r²SCAN-D4//ωB97X-D3(BJ) gives the gas-phase dissociative electron attachment e⁻ + BCl2(NC4H8) → BCl2 + NC4H8⁻ (ligand: pyrrolidino) (remark: not checked against measurements) a thermochemical onset at 0 K of 4.54 eV.
RPBE//rev-vdW-DF2 predicts that the reaction AlH(CH3)2* → AlH(CH3)* + CH3* on Al-terminated γ-TiAl(110) precovered with 3.7 CH3CH(CH3)O per nm² (1.37 nm² cell) (remark: the layer rearranges into a higher form than its reference, and a lower one may exist; the search may have missed a lower arrangement of the layer; the barrier may be far too high, as the top wasn't joined to the reactant; no saddle, as the path falls straight to the products; further bonds break past the saddle) has a height of the proposed path's energy maximum above the individually adsorbed products of 1.43 eV.
ωB97X-D3(BJ) predicts that the gas-phase protolysis Ni(Me-amd)2 + N2H4 → Ni(Me-amd)(NH2NH) + HMe-amd (HMe-amd: N,N'-dimethylacetamidine, Me-amd: N,N'-dimethylacetamidinate) has a Ni–N bond distance (reacting bond, first reactant) of 1.92 Å, a MBO(Ni–N) for the reacting bond in the first reactant of 1.21, a first reactant's Hirshfeld charge on nickel of 0.18 e, an internuclear distance of the reacting H–N bond in the second reactant of 1.02 Å and a Mayer bond order of the reacting H-N bond in the second reactant of 0.99.
rev-vdW-DF2//r²SCAN+rVV10 predicts that the etch step (*N)3SiF + HF(g) → (*N)2SiF2 + *NH (HF breaking the Si-N back bond, with a neighbouring group of the surface as the proton's relay) on amorphous Si$_{3}$N$_{4}$ surface terminated with 4.3 NH$_{2}$ and 4.3 NH per nm² (Si center, neighbors before reaction F (1.61 Å), N (1.74 Å), N (1.74 Å) and N (1.75 Å), scission of the 1.74 Å bond, 1.16 nm² cell) (remark: not checked against measurements; a proton is already shared or passed in the adsorbed state; one patch of a glass that a learned potential made; one site of one small amorphous model; the surface is metastable, as it has a lower form) has a pre-reaction adsorption energy (negative = favorable) of -0.86 eV.
r²SCAN predicts that Pt segregant at the N-terminated Cu(111)/WC-type TaN(0001) coincidence interface (1 solute per 0.66 nm², 4:3 surface unit cell match, twist angle 30°, TaN strain -0.6% and -0.6%) (remark: not checked against measurements; an idealized interface, with no sites tried inside the TaN) has an E$_{seg}$,min (from a bulk Cu substitutional site, negative if bound) of -0.01 eV.
G0W0@ωB97X-D3(BJ)//ωB97X-D3(BJ) gives gaseous Ti(OMe)3(OSiMe3) (name: trimethoxo(trimethylsiloxo)titanium) (remark: not checked against measurements) an E$_{B}$ of occupied level 1 (numbered from the HOMO, degenerate levels grouped) of 10.0 eV, an E$_{B}$ of occupied level 2 (numbered from the HOMO, degenerate levels grouped) of 10.5 eV, an E$_{B}$ of occupied level 3 (numbered from the HOMO, degenerate levels grouped) of 10.7 eV, an E$_{B}$ of occupied level 4 (numbered from the HOMO, degenerate levels grouped) of 10.9 eV, an E$_{B}$ of occupied level 5 (numbered from the HOMO, degenerate levels grouped) of 11.2 eV and an E$_{B}$ of occupied level 6 (numbered from the HOMO, degenerate levels grouped) of 12.2 eV.
optB88-vdW//rev-vdW-DF2 predicts that HCOOH on CH$_{2}$CHCH$_{2}$-precovered Rh(211) (2.8 CH$_{2}$CHCH$_{2}$/nm²) (slab area 1.07 × 10⁻¹⁴ cm² per cell) (remark: the same calculation in rev-vdW-DF2 missed its lab check on clean surfaces) has an adsorbate binding energy (negative = attractive) of -0.66 eV and a change in E$_{ads}$ with respect to the pristine surface (positive = less strongly bound) of 0.37 eV.
r²SCAN ΔSCF on r²SCAN+rVV10 geometries predicts that a surface N atom (bonded to 3 Al, and to W of the adsorbate; 0.1 Å above the adsorbate-free surface's top heavy atom; one of 2 alike) beside reacted W(NtBu)2(NMe2)2 (split into C10H24N3W (on Al and N) and C2H6N (on Al)) on bare AlN(10-10) (coverage 0.59 per nm²) (remark: its lab check passed, but had no case like this; other products may be lower) has a BE(N 1s) relative to E$_{vac}$ of the surface prior to adsorption (single-line experimental calibration) of 401.30 eV, a N 1s relative binding energy (substrate line set to zero) of 0.19 eV, an initial-state contribution to the substrate-referenced nitrogen 1s binding-energy shift of 0.49 eV and a ΔBE_final(N 1s) vs. substrate peak of -0.30 eV.
RPBE//r²SCAN+rVV10 predicts that the etch step (*Ge)2(*GeH)Ge(SH) + HBr(g) → (*Ge)2(*GeH)GeBr + H2S(g) (HBr replacing SH) on dimerized Ge(100)-(2×1) with one SH at the same end of every dimer in the row and one H at the opposite end (at the Ge initially bonded to S at 2.27 Å and to Ge at 2.45, 2.46 and 2.51 Å, breaking its 2.27 Å bond, 1.28 nm² cell) (remark: not checked against measurements) has a pre-reaction adsorption energy (negative = favorable) of -0.01 eV, a reaction energy from separated reactants to separated products of -0.36 eV, an energy of reaction from infinitely separated reactants to surface-bound products prior to desorption of -0.28 eV and a desorption energy of the gas-phase product of -0.08 eV.
r²SCAN gives a recoiling N atom in GaN [P6$_{3}$mc] (wurtzite-type, 192-atom supercell at 0 K, one trajectory, recoil atom 4-fold coordinated by Ga, launched with 17.2 eV along [-1 0.57 0.43 0.55], 33° from head-on with a bonding partner, Ga atom 1.6 Å along the launch line and 1.1 Å off it) (remark: not checked against measurements) a max. PE over trajectory frames (perfect lattice taken as zero) of 14.01 eV.
r²SCAN+rVV10 predicts that the etch step (*Si)2(*SiCl)SiCl + Cl2(g) → (*Si)2SiCl2 + *SiCl2 (Cl2 breaking the Si-Si dimer bond; biaxially strained by +2%) on Si(100)-(2×1), with one Cl on each dimer atom (1.23 nm² cell) (remark: its k-points omit Γ, so the gap may be too wide) has an E$_{HOMO}$ (slab, before reaction, vs. vacuum) of -6.37 eV and a pre-reaction lowest unoccupied energy level of the slab with respect to vacuum of -4.91 eV.
r²SCAN on HSE06 geometries predicts that Fe at the Mg position in MgO (charge +2, spin 2, about D4h symmetry, nucleus: Mg with 6 O at 2.06 to 2.16 Å, 4.25 Å from the atom with the most spin, mean of 2 alike) (remark: the isotropic part lacks core polarization) has a ²⁵Mg isotropic hyperfine coupling constant of -0.48 MHz and a b(²⁵Mg) = (A∥ − a)/2 of -0.14 MHz.
HSE gives Si on Y's site next to a vacancy of Y in cubic Y2O3 [Ia-3] (charge -1, spin 1/2, on the Y site with 6 O at a mean 2.28 Å and the Y site with 6 O at a mean 2.28 Å, about C1 symmetry, nucleus: Y with 6 O at 2.20 to 2.55 Å, 2.21 Å from the atom with the most spin) (remark: this charge is never the stable one; the isotropic part lacks core polarization) a ⁸⁹Y HFC principal value (smallest in magnitude) of 7.69 MHz, an intermediate-magnitude principal component of A(⁸⁹Y) of 8.49 MHz and a ⁸⁹Y HFC principal value (largest in magnitude) of 8.76 MHz.
RPBE//rev-vdW-DF2 predicts that CoCl(ads) on (Co,Si)-terminated CoSi(100) with Cl preadsorbed at 8.5 nm⁻² (slab area 1.17 × 10⁻¹⁴ cm² per cell) (remark: the same calculation in rev-vdW-DF2 missed its lab check on clean surfaces; the surface itself rearranges; the layer rearranges into a higher form than its reference, and a lower one may exist; an adsorbed state may be short-lived) has a reaction energy of formation from solid cobalt, gaseous HCl and gaseous H$_{2}$ of 1.51 eV and a change in E$_{ads}$ with respect to the pristine surface (positive = less strongly bound) of 2.10 eV.
DLPNO-CCSD(T)/CBS//B3LYP-D4 plus ωB97M-V/SMD solvation with no outer waters and a literature proton hydration energy gives the acid dissociation [B(C$_{2}$O$_{4}$)(OH)(H$_{2}$O)] ⇌ [B(C$_{2}$O$_{4}$)(OH)$_{2}$]⁻ + H⁺ in water (ligand, in any protonation state: oxalate) (remark: the same calculation in ωB97M-V/SMD missed its lab check; the method's mean absolute error on like measurements is 4.4 log units) a pK_a at 25 °C of -5.2.
r²SCAN gives GaSb [F$\bar{4}$3m] (sheared along [11$\bar{2}$] on (111), cell otherwise free to relax) (remark: this method missed its lab check) a theoretical shear strength at the first true-stress peak of 4.08 GPa and an ideal-strength-to-shear-modulus ratio of 0.143.
r²SCAN gives zb-AlN:Mg,Zr with Mg on 25% and Zr on 25% of cation sites (fully relaxed, single Al$_{24}$Mg$_{12}$Zr$_{12}$N$_{48}$ SQS) (remark: not checked against measurements) a total energy relative to the wurtzite structure of -31.5 meV per formula unit.
LAK on r²SCAN geometries gives an O atom (bonded to 3 In and 1 Ga at 1.85 to 2.32 Å) in amorphous In-Ga oxide (In:Ga = 2:1) (defect-free, quenched sample 5) (remark: such values missed their lab check; a learned potential made the glass) an electric quadrupole coupling constant C_Q of the O-17 nucleus of -2.93 MHz.
LAK on r²SCAN geometries predicts that an O atom (bonded to 4 Ga; 3.75 Å from the defect) at an O vacancy holding two H (charge +2; as one H on metal and a hydroxyl; the missing O was bonded to 3 Ga; nearest metals Ga at 1.7 Å, Ga at 2.1 Å, Ga at 2.9 Å, Ga at 3.3 Å and Ga at 3.4 Å) in amorphous form of Ga$_{2}$O$_{3}$ (remark: such values missed their lab check; a learned potential made the glass; the sign means little, as η is near 1) has an electric quadrupole coupling constant C_Q of the O-17 nucleus of -2.49 MHz.
ωB97M-V//r²SCAN+rVV10 gives MoCl5 adsorbed on bare bixbyite In2O3(111) (coverage 0.56 per nm², reacted: split into MoOCl3 (with O from the surface, on In and O) and 2 × Cl (on In), 2 Mo-Cl bonds opened) (remark: not checked against measurements; other products may be lower) an energy change on reactive adsorption of the gas-phase molecule (negative if exothermic) of -6.38 eV.
ωB97M-V//ωB97X-D3(BJ) predicts that the product adduct of the vapor-phase abstraction step ReF$_{6}$ + SiCl$_{3}$ → ReF$_{5}$ + SiCl$_{3}$F (S = 1) (remark: not checked against measurements; strong spin-orbit coupling is left out) has a H$_{rel}$ (298 K, separated reactants as zero) of -327.2 kJ mol⁻¹.
rev-vdW-DF2 predicts that an ordered monolayer of the alcohol C12H26O (R-OH → RO* + ½ H2, R = dodecyl) on bare (110)-oriented NiAl surface (molecules packed at 3.46 per nm², 2 to a cell) (remark: this kind of calculation missed its lab check; such changes were mostly too negative) has a work function difference (coated minus uncoated) of -1.80 eV.
TASK predicts that a Ga vacancy near the interface of SiO2 on GaN(1-100) (3.4 Å into the GaN from interface 2, at a site bonded to 4 N) (remark: one site in one model; one charge is only metastable; the defect moves or rebonds away from this site; not converged with the cell's size; the same calculation in HSE06 missed its lab check) has a Fermi level position above the GaN VBM where the stable charge state changes between +4 and +3 of -0.33 eV.
PBE0-D3(BJ)//ωB97X-D3(BJ) gives the product complex of the gas-phase silylation Sc(Me-amd)Cp2 + SiH4 → Sc(SiH3)Cp2 + HMe-amd (singlet; HMe-amd: N,N'-dimethylacetamidine, Me-amd: N,N'-dimethylacetamidinate) (remark: not checked against measurements) a H$_{rel}$ (298 K, separated reactants as zero) of 42.1 kJ mol⁻¹.